Computed values

* Sn2LaNbO6 (tin lanthanum niobium oxide) (space group Fm-3m): GGA-PBE conduction-band effective mass 0.27 mₑ
* rutile HfO2 (space group P42/mnm): r²SCAN conduction-band effective mass 0.76 mₑ
* MgSnZn2O4 (space group Cm), +4.5% uniaxial strain along [001]: LDA conduction-band effective mass 0.22 mₑ
* CdMnTe2 (cadmium manganese telluride) (space group Cm), +0.75% isotropic strain within the (001) plane: GGA-PBEsol conduction-band effective mass 1.22 mₑ
* Hf3ZrO8 (space group Pmm2): GGA-PBEsol (remark: doubtful: the result may have an error that comes from the set-up or the analysis) conduction-band effective mass 0.95 mₑ
* Mn2P2O7 (space group P2_1/c), -1.6% isotropic strain within the (001) plane: LDA (remark: not the ground state) conduction-band effective mass 2.92 mₑ
* Sc2InN3 (scandium indium nitride) (space group P-3m1), at p = 1.5 GPa: revPBE conduction-band effective mass 0.51 mₑ
* Cs2AuInBr6 (cesium gold indium bromide) (space group I4/mmm): optB88-vdW (remark: doubtful: the gap is so narrow that the bands may be inverted) conduction-band effective mass 0.32 mₑ